Calculated properties

Crystal & System & Method & Remark & Result \\
\hline
(101) surface of α-cristobalite SiO$_{2}$ with 4.9 Si–H bonds per nm² & reaction Si-H* + Mo(PhEt)2 → Si-Mo(PhEt)(PhEt·H)* (Mo(PhEt)2 = bis(ethylbenzene)molybdenum), surface cell area 1.63 nm², p = 10 Pa & transition-state theory on rev-vdW-DF2//r2SCAN+rVV10 & this method missed its lab check on sticking probabilities; a lower path may exist; the path runs on past a lower product; the product can fall back, so it assumes a further step that takes 1 s; the saddle may be that of another motion; with estimated vibrations & common logarithm of the net per-site reaction rate in s⁻¹ at 150 °C, competition from other reactions ignored -23.8; common logarithm of the net per-site reaction rate in s⁻¹ at 250 °C, competition from other reactions ignored -21.8; common logarithm of the net per-site reaction rate in s⁻¹ at 350 °C, competition from other reactions ignored -20.5; common logarithm of the net per-site reaction rate in s⁻¹ at 450 °C, competition from other reactions ignored -19.5 \\
hydroxylated monoclinic ZrO2(-111), with 4.5 bridging OH per nm², carrying the product of Ru(dmbd)(CO)3 → Ru(dmbd)(CO)2* + CO & reaction Ru(dmbd)(CO)2* + H2 → Ru(dmbd)(CO)(H2)* + CO, surface cell area 1.33 nm², p = 10 Pa & transition-state theory on optB88-vdW//r2SCAN+rVV10 & not checked against measurements & common logarithm of the net per-site reaction rate in s⁻¹ at 150 °C, competition from other reactions ignored -15.0; common logarithm of the net per-site reaction rate in s⁻¹ at 250 °C, competition from other reactions ignored -11.4; common logarithm of the net per-site reaction rate in s⁻¹ at 350 °C, competition from other reactions ignored -9.0; common logarithm of the net per-site reaction rate in s⁻¹ at 450 °C, competition from other reactions ignored -7.2 \\
bare c-TaN(100) (distorted) & reaction HfCp(OMe)3 → C8H13HfO3* + H* (by C-H scission, on the surface's metal atoms; HfCp(OMe)3 = (cyclopentadienyl)trimethoxohafnium), surface cell area 1.54 nm², p = 10 Pa & transition-state theory on optB88-vdW//r2SCAN+rVV10 & r2SCAN+rVV10 missed its lab check on sticking probabilities; a structure isn't fully relaxed; assumes that the H is carried off; its electronic state is in doubt; the ideal slab's distortion is peculiar to this cell; with estimated vibrations & common logarithm of the net per-site reaction rate in s⁻¹ at 150 °C, competition from other reactions ignored -2.7; common logarithm of the net per-site reaction rate in s⁻¹ at 250 °C, competition from other reactions ignored 0.3; common logarithm of the net per-site reaction rate in s⁻¹ at 350 °C, competition from other reactions ignored 2.3; common logarithm of the net per-site reaction rate in s⁻¹ at 450 °C, competition from other reactions ignored 3.6 \\
amorphous HfO2 with 6.7 OH per nm² & reaction C6H6N* + H2O → aniline + OH* at a full inhibitor layer of aniline (bound by aniline + OH* → C6H6N* + H2O; 4.2 per nm²), 1.19 nm² cell, gas at 10 Pa & transition-state theory on HSE06-D3(BJ)//r2SCAN+rVV10 & r2SCAN+rVV10 missed its lab check on layers' densities and losses; a higher saddle may lie on the way; one patch of a glass that a learned potential made; the loss may only thin the layer & common logarithm of the net per-site reaction rate in s⁻¹ at 150 °C, competition from other reactions ignored 2.2; common logarithm of the net per-site reaction rate in s⁻¹ at 250 °C, competition from other reactions ignored 1.9; common logarithm of the net per-site reaction rate in s⁻¹ at 350 °C, competition from other reactions ignored 1.7; common logarithm of the net per-site reaction rate in s⁻¹ at 450 °C, competition from other reactions ignored 1.6 \\
amorphous Al$_{2}$O$_{3}$ with 7.2 OH/nm² & reaction MoCl5 → MoCl4* + Cl* at a full inhibitor layer of trimethoxy(phenyl)silane (bound by SiPh(OMe)3 + H* → SiC8H11O2* + CH4O; 1.8 per nm²), surface cell area 1.11 nm², p = 10 Pa & transition-state theory on r2SCAN+rVV10 & not checked against measurements; from a constrained structure, not a true saddle; in the adsorbed product the ligand only bridges to the surface; no saddle was found; one patch of a glass that a learned potential made; the product can fall back, so it assumes a further step that takes 1 s; the slab has a lower form; with estimated vibrations & common logarithm of the net per-site reaction rate in s⁻¹ at 250 °C, competition from other reactions ignored -4.2; common logarithm of the net per-site reaction rate in s⁻¹ at 400 °C, competition from other reactions ignored -6.4; common logarithm of the net per-site reaction rate in s⁻¹ at 550 °C, competition from other reactions ignored -7.7 \\
clean (111) facet of Rh & reaction [C4H9S]* + MoCl5 → Cl* + [C4H9S]MoCl4 at a full inhibitor layer of butanethiol (bound by BuSH → C4H9S* + ½ H2; 7.0 per nm²), surface cell area 0.99 nm², p = 10 Pa & transition-state theory on optB88-vdW//r2SCAN+rVV10 & not checked against measurements; a surface atom is drawn up, over an unknown barrier; an inhibitor lifts off the surface, over an unknown barrier; from a constrained structure, not a true saddle; its electronic state is in doubt; r2SCAN+rVV10's magnetism here may be an artefact; the adsorbed precursor is ionized, so this holds only at about one per cell; the final products' energy is unknown; with estimated vibrations & common logarithm of the net per-site reaction rate in s⁻¹ at 250 °C, competition from other reactions ignored -27.2; common logarithm of the net per-site reaction rate in s⁻¹ at 400 °C, competition from other reactions ignored -21.5; common logarithm of the net per-site reaction rate in s⁻¹ at 550 °C, competition from other reactions ignored -17.8 \\
bare TiN(100) & reaction [C2H4S2]H* + MoO2Cl2 → [C2H4S2]MoO2Cl* + HCl at a full inhibitor layer of 1,2-ethanedithiol (bound by ethanedithiol → C2H5S2* + ½ H2; 3.4 per nm²), 1.78 nm² cell, gas at 10 Pa & transition-state theory on rev-vdW-DF2//r2SCAN+rVV10 & not checked against measurements; a higher saddle may lie on the way; an unconfirmed saddle; the reference layer relaxed to a lower form; with estimated vibrations & common logarithm of the net per-site reaction rate in s⁻¹ at 250 °C, competition from other reactions ignored 2.7; common logarithm of the net per-site reaction rate in s⁻¹ at 400 °C, competition from other reactions ignored 3.1; common logarithm of the net per-site reaction rate in s⁻¹ at 550 °C, competition from other reactions ignored 2.7 \\
H-capped germanium (100)-(2×1) surface, one H on each atom of the dimers & reaction Ge-H* + Ru(EtCp)2 → Ge-Ru(EtCp)* + EtCpH (Ru(EtCp)2 = bis(ethylcyclopentadienyl)ruthenium), surface cell area 1.28 nm², p = 10 Pa & transition-state theory on HSE06-D3(BJ)//r2SCAN+rVV10 & r2SCAN+rVV10 missed its lab check on sticking probabilities; a lower path may exist; with estimated vibrations & common logarithm of the net per-site reaction rate in s⁻¹ at 150 °C, competition from other reactions ignored -17.6; common logarithm of the net per-site reaction rate in s⁻¹ at 250 °C, competition from other reactions ignored -13.4; common logarithm of the net per-site reaction rate in s⁻¹ at 350 °C, competition from other reactions ignored -10.5; common logarithm of the net per-site reaction rate in s⁻¹ at 450 °C, competition from other reactions ignored -8.5 \\
clean (111) facet of Cu & reaction Mo(PhEt)2 → C16H19Mo* + H* (by C-H scission; Mo(PhEt)2 = bis(ethylbenzene)molybdenum), surface cell area 1.48 nm², p = 10 Pa & transition-state theory on rev-vdW-DF2//r2SCAN+rVV10 & this method missed its lab check on sticking probabilities; a structure isn't fully relaxed; assumes that the H is carried off; crowded by its periodic images; the adsorbed molecule is an ion; the path was followed in a higher electronic state; the saddle may be that of another motion; with estimated vibrations & common logarithm of the net per-site reaction rate in s⁻¹ at 150 °C, competition from other reactions ignored -5.6; common logarithm of the net per-site reaction rate in s⁻¹ at 250 °C, competition from other reactions ignored -3.5; common logarithm of the net per-site reaction rate in s⁻¹ at 350 °C, competition from other reactions ignored -3.0; common logarithm of the net per-site reaction rate in s⁻¹ at 450 °C, competition from other reactions ignored -2.6 \\
Mo(110), with half a layer of O in threefold hollows (2×1) & reaction Ru(EtCp)2 → C14H17Ru* + H* (by C-H scission, on the surface's metal atoms; Ru(EtCp)2 = bis(ethylcyclopentadienyl)ruthenium) at a full inhibitor layer of (dimethylamino)trimethylsilane (bound by SiMe3(NMe2) → SiC3H9* + C2H6N*; 1.1 per nm²), less one molecule per cell,, 1.82 nm² cell, gas at 10 Pa & transition-state theory on rev-vdW-DF2//r2SCAN+rVV10 & not checked against measurements; assumes that the H is carried off; with estimated vibrations & common logarithm of the net per-site reaction rate in s⁻¹ at 150 °C, competition from other reactions ignored 1.5; common logarithm of the net per-site reaction rate in s⁻¹ at 250 °C, competition from other reactions ignored 1.0; common logarithm of the net per-site reaction rate in s⁻¹ at 350 °C, competition from other reactions ignored 0.7 \\
clean (110) facet of W & reaction [C6H5N]H* + Ta(NMe2)5 → [C6H5N]Ta(NMe2)4* + HNMe2 (Ta(NMe2)5 = pentakis(dimethylamido)tantalum) at a full inhibitor layer of aniline (bound by aniline → C6H6N* + ½ H2; 2.7 per nm²), surface cell area 1.48 nm², p = 10 Pa & transition-state theory on rev-vdW-DF2//r2SCAN+rVV10 & not checked against measurements; with estimated vibrations & common logarithm of the net per-site reaction rate in s⁻¹ at 150 °C, competition from other reactions ignored -17.8; common logarithm of the net per-site reaction rate in s⁻¹ at 250 °C, competition from other reactions ignored -15.6; common logarithm of the net per-site reaction rate in s⁻¹ at 350 °C, competition from other reactions ignored -14.1 \\
bare Ru(10-10) & reaction [C5H14NSi]* + Ru(EtCp)2 → EtCp* + [C5H14NSi]Ru(EtCp)* (Ru(EtCp)2 = bis(ethylcyclopentadienyl)ruthenium) at a full inhibitor layer of (dimethylamino)trimethylsilane (bound by SiMe3(NMe2) → SiC5H14N* + ½ H2; 2.2 per nm²), 0.92 nm² cell, gas at 10 Pa & transition-state theory on optB88-vdW//r2SCAN+rVV10 & not checked against measurements; from a constrained structure, not a true saddle; its electronic state is in doubt; r2SCAN+rVV10's magnetism here may be an artefact; the final products' energy is unknown; with estimated vibrations & common logarithm of the net per-site reaction rate in s⁻¹ at 150 °C, competition from other reactions ignored -42.6; common logarithm of the net per-site reaction rate in s⁻¹ at 250 °C, competition from other reactions ignored -34.1; common logarithm of the net per-site reaction rate in s⁻¹ at 350 °C, competition from other reactions ignored -28.7 \\
amorphous Si3N4 with 4.3 NH2 and 4.3 NH per nm² & reaction [C8H18O3P]* + Ru(tmm)(CO)3 → [C8H18O3P]Ru(tmm)(CO)2* + CO (Ru(tmm)(CO)3 = tricarbonyl(trimethylenemethane)ruthenium) at a full inhibitor layer of octylphosphonic acid (bound by OctPO3H2 + NH2* → PC8H18O3* + NH3; 4.3 per nm²), less one molecule per cell,, 1.16 nm² cell, gas at 10 Pa & transition-state theory on r2SCAN+rVV10 & not checked against measurements; a lower path may exist; a structure isn't fully relaxed; energies may be too low, as the slab itself rearranged; from a constrained structure, not a true saddle; its edge-sharing tetrahedra may be unusually reactive; one patch of a glass that a learned potential made; the final products' energy is unknown; the reference layer relaxed to a lower form; the slab has a lower form; with estimated vibrations & common logarithm of the net per-site reaction rate in s⁻¹ at 150 °C, competition from other reactions ignored -54.1; common logarithm of the net per-site reaction rate in s⁻¹ at 250 °C, competition from other reactions ignored -43.8; common logarithm of the net per-site reaction rate in s⁻¹ at 350 °C, competition from other reactions ignored -36.8 \\
hexagonal-phase La$_{2}$O$_{3}$(0001) hydroxylated to 10.0 OH groups/nm² & reaction Ru(tmm)(CO)3 → Ru(tmm)(CO)2* + CO (Ru(tmm)(CO)3 = tricarbonyl(trimethylenemethane)ruthenium) at a full inhibitor layer of aniline (bound by aniline + OH* → C6H6N* + H2O; 3.3 per nm²), surface cell area 1.20 nm², p = 10 Pa & transition-state theory on HSE06-D3(BJ)//r2SCAN+rVV10 & not checked against measurements; from a constrained structure, not a true saddle; the final products' energy is unknown; the slab has a lower form; the surface has many forms, and lower ones may exist; with estimated vibrations & common logarithm of the net per-site reaction rate in s⁻¹ at 150 °C, competition from other reactions ignored -38.1; common logarithm of the net per-site reaction rate in s⁻¹ at 250 °C, competition from other reactions ignored -31.1; common logarithm of the net per-site reaction rate in s⁻¹ at 350 °C, competition from other reactions ignored -26.3 \\
amorphous Si2N2O with 1.7 NH2, 3.4 OH and 3.4 NH per nm² & reaction O-H* + MoCl5 → O-MoCl4* + HCl, 1.18 nm² cell, gas at 10 Pa & transition-state theory on optB88-vdW//r2SCAN+rVV10 & r2SCAN+rVV10 missed its lab check on sticking probabilities; includes a surface proton's move; its edge-sharing tetrahedra may be unusually reactive; one patch of a glass that a learned potential made; the products lie above the transition state; the saddle may be that of another motion; the slab has a lower form & common logarithm of the net per-site reaction rate in s⁻¹ at 150 °C, competition from other reactions ignored 1.5; common logarithm of the net per-site reaction rate in s⁻¹ at 250 °C, competition from other reactions ignored 3.7; common logarithm of the net per-site reaction rate in s⁻¹ at 350 °C, competition from other reactions ignored 4.1; common logarithm of the net per-site reaction rate in s⁻¹ at 450 °C, competition from other reactions ignored 4.1 \\
clean (0001) facet of Co & reaction CoCp(CO)2 → Co(CO)2* + C5H5* (CoCp(CO)2 = dicarbonyl(cyclopentadienyl)cobalt) at a full inhibitor layer of (dimethylamino)trimethylsilane (bound by SiMe3(NMe2) → SiC5H14N* + ½ H2; 2.0 per nm²), surface cell area 1.47 nm², p = 10 Pa & transition-state theory on r2SCAN+rVV10 & not checked against measurements; a higher saddle may lie on the way; no saddle was found; other bonds change too; the inhibitors move aside, over an unknown barrier; the product can fall back, so it assumes a further step that takes 1 s; the products lie above the transition state; with estimated vibrations & common logarithm of the net per-site reaction rate in s⁻¹ at 150 °C, competition from other reactions ignored -8.8; common logarithm of the net per-site reaction rate in s⁻¹ at 250 °C, competition from other reactions ignored -7.0; common logarithm of the net per-site reaction rate in s⁻¹ at 350 °C, competition from other reactions ignored -6.2 \\
hydroxylated wz-ZnO(0001) slab with a bridging OH surface density of 5.6 nm⁻² & reaction O-H* + Ru(EtCp)2 → O-Ru(EtCp)* + EtCpH (Ru(EtCp)2 = bis(ethylcyclopentadienyl)ruthenium) at a full inhibitor layer of aniline (bound by aniline + OH* → C6H6N* + H2O; 4.9 per nm²), less one molecule per cell,, surface cell area 1.44 nm², p = 10 Pa & transition-state theory on r2SCAN+rVV10 & not checked against measurements; from a constrained structure, not a true saddle; the final products' energy is unknown; the polar slab has an unscreened field; with estimated vibrations & common logarithm of the net per-site reaction rate in s⁻¹ at 150 °C, competition from other reactions ignored -61.3; common logarithm of the net per-site reaction rate in s⁻¹ at 250 °C, competition from other reactions ignored -49.9; common logarithm of the net per-site reaction rate in s⁻¹ at 350 °C, competition from other reactions ignored -42.1 \\
(2×1)-reconstructed Si(100) with each dimer capped by one NH$_{2}$ and one H (NH$_{2}$ groups all on the same side of the row) & reaction N-H* + MoO2Cl2 → N-MoO2Cl* + HCl at a full inhibitor layer of butanethiol (bound by BuSH + NH2* → C4H9S* + NH3; 3.4 per nm²), less one molecule per cell,, surface cell area 1.18 nm², p = 10 Pa & transition-state theory on r2SCAN+rVV10 & not checked against measurements; an unconfirmed saddle; with estimated vibrations & common logarithm of the net per-site reaction rate in s⁻¹ at 250 °C, competition from other reactions ignored -2.4; common logarithm of the net per-site reaction rate in s⁻¹ at 400 °C, competition from other reactions ignored -2.1; common logarithm of the net per-site reaction rate in s⁻¹ at 550 °C, competition from other reactions ignored -1.8 \\
amorphous WO$_{3}$, OH coverage 4.1 nm⁻² (native WOx model) & reaction O-H* + MoO2Cl2 → O-MoO2Cl* + HCl at a full inhibitor layer of butylphosphonic acid (bound by BuPO3H2 + OH* → PC4H10O3* + H2O; 1.4 per nm²), less one molecule per cell,, surface cell area 1.46 nm², p = 10 Pa & transition-state theory on rev-vdW-DF2//r2SCAN+rVV10 & not checked against measurements; a lower path may exist; from a constrained structure, not a true saddle; one patch of a glass that a learned potential made; the constraint may raise the top; with estimated vibrations & common logarithm of the net per-site reaction rate in s⁻¹ at 250 °C, competition from other reactions ignored -1.5; common logarithm of the net per-site reaction rate in s⁻¹ at 400 °C, competition from other reactions ignored -1.4; common logarithm of the net per-site reaction rate in s⁻¹ at 550 °C, competition from other reactions ignored -1.2 \\